Simulation summary

Calculations on the Y_i defect in diamond cubic silicon (Fd-3m) (net spin 2 μB at charge +1 and 3 μB at charge 0) with HISS (remark: the spin is unsure; such values missed their lab check) yield a free-to-bound emission linewidth at 0 K (electron capture in charge state +1) of 0.08 eV and a spectral width of the emission at T = 0 K (h⁺ capture, initial q = 0) of 0.11 eV. Calculations on the Rh_Ge defect in diamond-cubic germanium (net spin 0 μB at charge +1 and 1 μB at charge 0) with r2SCAN (remark: such values missed their lab check) yield a free-to-bound emission linewidth at 0 K (electron capture in charge state +1) of 0.05 eV and a spectral width of the emission at T = 0 K (h⁺ capture, initial q = 0) of 0.05 eV. With DD-r²SCAN, we obtain for Mo on Zr's site in monoclinic ZrO2 (P21/c) (net spin 2 μB at charge 0 and 3 μB at charge -1) (remark: the host also self-traps holes; such values missed their lab check) a spectral width of the emission at T = 0 K (h⁺ capture, initial q = -1) of 0.51 eV. Calculations on the Os_Si defect in beta-silicon nitride (P63/m) (net spin 1 μB at charge -5 and 0 μB at charge -6) with HSE06 (remark: an unsure charge correction; such values missed their lab check) yield a spectral width of the emission at T = 0 K (h⁺ capture, initial q = -6) of 0.51 eV. With r2SCAN, we obtain for the Rh_i defect in monoclinic hafnium oxide (net spin 0 μB at charge +1 and 1 μB at charge 0) (remark: one charge is never the lowest (negative U); the host also self-traps holes; such values missed their lab check) a spectral width of the emission at T = 0 K (h⁺ capture, initial q = 0) of 0.51 eV. Calculations on the Au_Si defect in quartz (silica) (P3221) (net spin 2 μB at charge +1 and 1 μB at charge 0) with HSE06 (remark: such values missed their lab check) yield a free-to-bound emission linewidth at 0 K (electron capture in charge state +1) of 0.51 eV. Calculations on the Rh_Zn defect in wurtzite zinc oxide (net spin 1 μB at charge +2 and 2 μB at charge +1) with DD-r²SCAN (remark: such values missed their lab check) yield a free-to-bound emission linewidth at 0 K (electron capture in charge state +2) of 0.51 eV. With r2SCAN, we obtain for the W_Si defect in 4H-silicon carbide (on the quasi-cubic site of Si, net spin 1 μB at charge +1 and 2 μB at charge 0) (remark: such values missed their lab check) a free-to-bound emission linewidth at 0 K (electron capture in charge state +1) of 0.36 eV and a spectral width of the emission at T = 0 K (h⁺ capture, initial q = 0) of 0.37 eV. With HSE06, we obtain for the N_i defect in IGZO (P2/m) (with its cations ordered, net spin 0 μB at charge +5 and 1 μB at charge +4) (remark: a lower electronic state was found; one charge is never the lowest (negative U); an unsure charge correction; such values missed their lab check) a free-to-bound emission linewidth at 0 K (electron capture in charge state +5) of 0.45 eV. With r2SCAN, we obtain for the Ir_i defect in α-alumina (R-3c) (net spin 1 μB at charge +2 and 0 μB at charge +1) (remark: such values missed their lab check) a free-to-bound emission linewidth at 0 K (electron capture in charge state +2) of 0.61 eV and a spectral width of the emission at T = 0 K (h⁺ capture, initial q = +1) of 0.65 eV. With DD-r²SCAN, we obtain for the Pt_Hf defect in ordered Hf0.5Zr0.5O2 (Pc) (net spin 1 μB at charge +1 and 0 μB at charge 0) (remark: such values missed their lab check) a free-to-bound emission linewidth at 0 K (electron capture in charge state +1) of 0.50 eV. Calculations on the Ag_Ga defect in β-gallium oxide (on the Ga site with 6 O neighbours at a mean 2.00 Å, net spin 2 μB at charge 0 and 1 μB at charge -1) with HSE06 (remark: such values missed their lab check) yield a free-to-bound emission linewidth at 0 K (electron capture in charge state 0) of 0.53 eV.